According to LAK on r2SCAN geometries, a Ga atom (bonded to 4 O; 3.92 Å from the defect) at an O vacancy holding one H (charge -1; as H on metal; the missing O was bonded to 1 Ga and 3 Zn; nearest metals Zn at 2.0 Å, Ga at 2.2 Å, Zn at 2.5 Å, Zn at 2.5 Å and Zn at 2.7 Å) in amorphous InGaZnO4 of low density (5.53 g/cm³) (remark: such values missed their lab check; a learned potential made the glass; it may ionize in a larger cell; metals trap two of the electrons, and in HSE06 such forms are almost never as stable as charge +1) has a ⁷¹Ga C_Q of -14.3 MHz.